rev-vdW-DF2 run on surface-bound CHCHCHCCH on silicon-terminated CoSi2(111) (remark: this method missed its lab check) finished: E_f (vs. CH4(g), H2(g)) = 5.45 eV
rev-vdW-DF2//r2SCAN+rVV10 run on pristine Cu(111), HfCl4 adsorbed on a full inhibitor layer of hexafluoroacetylacetone (enol) (bound by Hhfac → C5HO2F6* + ½ H2; 2.7 per nm²), 1.48 nm² of surface per supercell (remark: not checked against measurements) finished: E_ads of the molecule (negative = bound) = -0.31 eV
rev-vdW-DF2 run on bilayer of WSSe (S-W-Se from the bottom) on MoSSe (Se-Mo-S from the bottom) in AbA BcB stacking, anion positions in capital letters, lowest plane first, strained to remove the lattice mismatch (remark: not checked against measurements; sensitive to the choice of valence shells) finished: interlayer separation measured between the facing planes of atoms = 2.995 Å
harmonic transition-state theory on r2SCAN+rVV10//rev-vdW-DF2 run on reaction Ni(tmeda)(C2H5)Cl* → Ni(tmeda)Cl* + C2H5* on Al/Ni-terminated NiAl(110), tmeda: tetramethylethylenediamine (remark: the same calculation in rev-vdW-DF2 missed its lab check on barriers) finished: base-10 logarithm of the forward reaction rate constant in s⁻¹ at 200 °C = 5.4, base-10 logarithm of the forward reaction rate constant in s⁻¹ at 300 °C = 6.7, base-10 logarithm of the forward reaction rate constant in s⁻¹ at 400 °C = 7.7, log10 of the reverse rate coefficient in s⁻¹ per surface site at 300 °C, for unit coverages of the reacting species = -0.5
transition-state theory with Eckart tunneling on r2SCAN-D4//ωB97X-D3(BJ) run on gas-phase abstraction reaction of Al(CH3)2Cl with CH3 to give Al(CH3)2 and CH3Cl finished: log10 of the high-pressure-limit rate constant (cm³ molecule⁻¹ s⁻¹) at 100 °C = -33.3, log10 of the high-pressure-limit rate constant (cm³ molecule⁻¹ s⁻¹) at 200 °C = -28.3, log10 of the high-pressure-limit rate constant (cm³ molecule⁻¹ s⁻¹) at 300 °C = -25.2, log10 of the high-pressure-limit rate constant (cm³ molecule⁻¹ s⁻¹) at 400 °C = -23.2
ωB97M-V/SMD//B3LYP-D4 run on scission of the Si–Si bond in the Si native oxide model cluster SiH(OSiH3)2-SiH3 by aqueous OH⁻, microsolvated by 3 extra waters, 1 mol/L etchant, associative route (remark: this method missed its lab check; the change with temperature is unreliable; rough, as its top isn't a saddle) finished: activation free energy at 80 °C (largest rise from the reactants or any earlier minimum) = 51.9 kJ mol⁻¹, log₁₀(k_TST/s⁻¹) per bond (80 °C, [etchant] = 1 M) = 5.2
r2SCAN+rVV10 on rev-vdW-DF2 geometries run on WO3(001) (monoclinic, clean surface), ordered monolayer of the alcohol C8H18O (R-OH → RO* + H*, R = octyl, H* on a surface anion), packing density 1.84 molecules/nm², 1 per supercell (remark: not checked against measurements; protons moved, so the layer isn't quite the equation's product) finished: energy change per molecule on reaction of the gas with the uncoated surface (negative if energy is released) = -1.88 eV
HSE06-D3(BJ)//r2SCAN+rVV10 run on hydroxylated α-cristobalite SiO2(101) with 4.9 single silanols per nm², reaction O-TaCl4* + SiH4 → O-TaHCl3* + SiH3Cl (ligand swap with a co-reactant; following O-H* + TaCl5 → O-TaCl4* + HCl; the grafted Ta is bonded to one O and one OH of the surface), slab model with a 1.63 nm² lateral cell (remark: not checked against measurements) finished: Ea (relative to the adsorbed state) = 0.97 eV, ETS relative to separated reactants = 0.61 eV, ΔE‡_rev (adsorbed products) = 0.51 eV, overall energy barrier including desorption (largest rise from any state to a later one) = 0.97 eV
optB88-vdW on rev-vdW-DF2 geometries run on clean molybdenum (110) surface, ordered monolayer of the thiol C10H5F17S (R-SH → RS* + ½ H2, R = 1H,1H,2H,2H-perfluorodecyl), packing density 3.58 molecules/nm², 1 per supercell (remark: not checked against measurements; noisy by about 0.05 eV) finished: substrate workfunction (WF) before SAM deposition = 4.85 eV
ωB97M-V//ωB97X-D3(BJ) run on gas-phase dissociative electron attachment e⁻ + ZnCl(OMe) → ZnCl + OCH3⁻ (remark: not checked against measurements) finished: thermochemical onset at 0 K = 1.96 eV
HISS run on monoclinic hafnia (P21/c), Mo in an interstitial position (Mo_i), total magnetization (μB): 0 for q = 0, 1 for q = -1, metastable minimum for q = 0 (remark: a lower electronic state was found; the host also self-traps holes; such values missed their lab check) finished: luminescence band width at 0 K for capture of a hole by the defect with charge -1 = 0.39 eV
B3LYP-D4/C-PCM with no outer waters run on [Al(C7H4O3)(H2O)4]⁺(aq), octahedral, singlet, ligand bound by 1 carboxyl O and 1 phenolic O; ligand, in any protonation state: salicylate finished: r(O–H) for the most positive H = 0.973 Å, ZPVE = 524.0 kJ mol⁻¹, coordination number of the Al center = 6
DFT (r2SCAN) run on amorphous Ga-Zn-O with Ga:Zn = 1:2, Zn atom (bonded to 4 O; 3.02 Å from the defect) at an O vacancy holding two H (charge 0; as two H on metals; the missing O was bonded to 1 Ga and 3 Zn; nearest metals Zn at 1.6 Å, Ga at 1.9 Å, Zn at 1.9 Å, Zn at 3.0 Å and Zn at 3.2 Å) (remark: not checked against measurements; a learned potential made the glass; with the core hole its sign may differ) finished: initial-state chemical shift of the Zn 1s binding energy from its mean in the defect-free film = 0.34 eV, Zn 1s binding energy shift without final-state effects, relative to the same atom in the absence of the defect = 0.07 eV
optB88-vdW//r2SCAN+rVV10 run on pristine W(110), reaction SiMe3(NEt2) → C7H18NSi* + H* (by C-H scission; SiMe3(NEt2) = (diethylamino)trimethylsilane), 1.13 nm² of surface per supercell (remark: not checked against measurements) finished: energy of the adsorbed products relative to the separated reactants, with surface annealing = -1.76 eV
r2SCAN+rVV10 run on clean Si(111)-2×2 with adatoms, band of the antisymmetric P-H stretch of PH2 bonded to Si (one mode per cell) at the reacting site after the step PH3(g) → PH2* + H* (at an adatom and the nearest rest atom (bare Si and bare Si)), computational cell 1.5 nm² in area (remark: the product may have lower forms) finished: mean bond length ⟨r⟩ of the stretching bonds = 1.424 Å, bond-parallel Cartesian force constant k∥ between the two bonded atoms = 19.4 eV/Å²
LAK on r2SCAN geometries run on amorphous In-Ga-Zn-O (In:Ga:Zn = 2:1:2), O atom (bonded to 2 In and 1 Zn at 1.95 to 2.20 Å), defect-free quenched configuration #3 (remark: such values missed their lab check; a learned potential made the glass) finished: ¹⁷O C_Q = 4.44 MHz
ωB97X-D3(BJ) run on intermediate of the gas-phase silylation Rh(C2H4)2(acac) + SiH4 → Rh(C2H4)2(SiH3) + Hacac, singlet, whose only reacting bonds are the old Rh-O and the new Rh-Si; Hacac: acetylacetone (enol), acac: acetylacetonate finished: separation of the hydrogen and oxygen atoms between which the reaction forms a bond = 2.45 Å, H–O Mayer BO (bond made in the reaction) = 0.00
DFT (LDA) run on polar orthorhombic (Pca21) HfO2 with Ga on 12.5% of the cation sites and Ta on 12.5% of the cation sites, stress-free, one quasi-random Hf24Ga4Ta4O64 cell, single domain, axis 1 the long one and 3 along the polarization as counted from fluorite (remark: not checked against measurements; functionals disagree widely) finished: piezoelectric coefficient e33 = -1.71 C/m²
transition-state theory on optB88-vdW//r2SCAN+rVV10 run on hydroxylated m-ZrO2(-111) with 4.5 bridging OH/nm², reaction HfCp2Cl2 → Hf(C5H5)2Cl* + Cl* (HfCp2Cl2 = dichlorobis(cyclopentadienyl)hafnium), 10 Pa gas pressure, 1.33 nm² cell (remark: r2SCAN+rVV10 missed its lab check on sticking probabilities; includes a rearrangement of the surface; the product can fall back, so it assumes a further step that takes 1 s) finished: log10(net TOF / s⁻¹) at 150 °C, without competing reactions = 3.1, log10(net TOF / s⁻¹) at 250 °C, without competing reactions = 2.3, log10(net TOF / s⁻¹) at 350 °C, without competing reactions = 0.0, log10(net TOF / s⁻¹) at 450 °C, without competing reactions = -2.0
HSE06//r2SCAN+rVV10 run on initially bare anatase TiO2(101), after replacing 7.8 O per nm² by S, periodic surface cell, 1.16 nm² in area finished: vacuum-referenced VBM of the slab's upper half = -6.93 eV, lowest unoccupied state in the upper half of the slab, referenced to the vacuum level = -5.41 eV
hybrid DFT (HSE06) run on IGZO (P2/m), In vacancy (VIn), Ga and Zn ordered in rows, charge -1, spin 1, on the In site with 6 O at a mean 2.19 Å, about C2h symmetry, nucleus: Ga with 5 O at 1.86 to 2.21 Å, 3.97 Å from the atom with the most spin, mean of 4 alike (remark: this charge is never the stable one; the isotropic part lacks core polarization) finished: ⁶⁹Ga isotropic hyperfine coupling = -1.84 MHz, Ga-69 dipolar hyperfine constant A_dip (A∥ = A_iso + 2A_dip) = 0.15 MHz
r2SCAN on HSE06 geometries run on magnesia (Fm-3m), H-H pair (H_i–H_i), charge -1, spin 1/2, about D2h symmetry, nucleus: Mg with 1 H at 2.04 Å and 6 O at 2.04 to 2.19 Å, 2.04 Å from the atom with the most spin, mean of 4 alike (remark: this charge is never the stable one) finished: CQ(²⁵Mg) = -4.38 MHz, Voronoi spin population of the atom = 0.011 electrons
LDA on r2SCAN+rVV10 geometries run on Ca in place of Ga at the 180° domain wall on (10-10) in wurtzite GaN, the zigzag inversion boundary IDB*, charge -1, one defect per 99 Å² of wall, wall moving held flat (remark: not checked against measurements) finished: energy barrier for moving the defect-free domain wall over the same wall area = 3.459 eV
LC-ωPBE-D3(BJ)/SMD//B3LYP-D4 run on aqueous cleavage of the Si-C bond of Si(OH)3-CH=CH2 (a cluster model of a low-k film, as made or after a plasma) by water, +3 explicit H2O, pure H2O, direct, no adduct (remark: this method missed its lab check; the change with temperature is unreliable; a lower path may exist) finished: log₁₀(k_TST/s⁻¹) per bond (pure H₂O, 80 °C) = -13.3, log₁₀(k_TST/s⁻¹) per bond (pure H₂O, 160 °C) = -10.1
HSE06 on r2SCAN geometries run on amorphous In-Ga-Zn-O (In:Ga:Zn = 1:3:2), O atom (neighbours Ga at 1.81 Å (which has 4 O), Ga at 1.81 Å (3 O), Zn at 1.97 Å (4 O); 3.06 Å from the defect) at an O vacancy holding one H (charge 0; as H on metal; the missing O was bonded to 2 Ga and 1 Zn; nearest metals Ga at 1.8 Å, Ga at 1.9 Å, Zn at 2.6 Å, Ga at 3.5 Å and Zn at 3.6 Å) (remark: not checked against measurements; a learned potential made the glass; this form is never the stable one in HSE06) finished: A_iso(¹⁷O) = -73.0 MHz, smallest-magnitude principal component of the oxygen-17 hyperfine interaction = -60.0 MHz, ¹⁷O hyperfine principal value (intermediate in magnitude) = -61.0 MHz, principal ¹⁷O hyperfine coupling constant of largest magnitude = -98.0 MHz
RPBE//rev-vdW-DF2 run on reaction RuCp2(g) + 10 (CH3)2NNH2(g) → Ru(s) + 10 CH3NCH2(g) + 10 HCN(g) + 15 H2(g) (remark: this method missed its lab check, putting depositions too far uphill) finished: electronic energy change of the reaction, ΔE = 13.07 eV, reaction free energy ΔG(T = 200 °C, pi = 1 bar for each gas) = -8.37 eV, reaction free energy ΔG(T = 300 °C, pi = 1 bar for each gas) = -11.90 eV, reaction free energy ΔG(T = 400 °C, pi = 1 bar for each gas) = -15.48 eV
PBEsol + spin-orbit coupling + Landauer transport run on Rh(111) (A1)/IrAl(110) (CsCl prototype) heterojunction, bottom-up layer order, 10:5 surface-cell ratio, up to 2.7% applied strain, close-packed rows parallel (remark: the same calculation in r2SCAN missed its lab check on sharp joins of pure metals; an idealized interface) finished: RA = 4.83 fΩ m², mean electron reflectance for upward incidence from the lower Rh = 93.0 %, ⟨R⟩ from the top IrAl side = 51.5 %, Landauer conductance per unit area = 0.1496 ×10¹⁵ S/m²
HSE06 + Boltzmann transport with a constant mean free path run on Laves phase CsBi2, r²SCAN geometry (remark: the same calculation in r2SCAN missed its lab check; without dispersion, so weakly bound layers or chains may lie too far apart) finished: apparent carrier density 1/(e·abs(⟨RH⟩)) at 295 K = 14.5 ×10²² cm⁻³, μH(295 K) per nm of mean free path = 0.277 cm²/(V s)
r2SCAN + a Boltzmann size-effect model run on Cu2Cd Laves phase (P63/mmc), (0001) top surface, current along [11-20], single crystal with fully diffuse surfaces (remark: not checked against measurements; its bulk resistivity comes from a calculation that missed its lab check) finished: thin-film resistivity at 295 K and 5 nm thickness = 11.7 μΩ cm, thin-film resistivity at 295 K and 10 nm thickness = 9.15 μΩ cm, thin-film resistivity at 295 K and 20 nm thickness = 7.74 μΩ cm
r2SCAN+rVV10 run on Ta,N-codoped polar orthorhombic HfO2 (Pca2₁) with Ta on 6.25% of cation sites and N on 3.12% of anion sites, σ = 0, single SQS configuration, Hf30Ta2O62N2 finished: average Bader charge of Ta = 2.96 e, average Bader charge of Hf = 2.73 e, average Bader charge of O = -1.36 e, average Bader charge of N = -1.66 e
ωB97X-D3(BJ) run on gaseous CaBr⁺, singlet, cation of: calcium monobromide finished: charge on the Ca atom from Hirshfeld population analysis (HPA) = 1.26 e, charge on the Br atom from Hirshfeld population analysis (HPA) = -0.26 e
DD-r2SCAN run on diamond-cubic germanium (Fd-3m), substitutional Ag impurity (AgGe), net magnetization 0 μB (q = +1), 1 μB (q = 0) (remark: the spin is unsure; depends on the cell's size; from an extrapolated curve; such barriers missed their lab check, and real ones can be far lower) finished: ΔEb for hole capture, q = 0 (classical, from potential energy curves along the configuration coordinate) = 0.04 eV